According to r2SCAN meta-GGA, beta-AlNi (+2% uniaxial strain parallel to [111]) has a lowest zone-center optical phonon frequency (negative if imaginary) of 283.4 cm-1.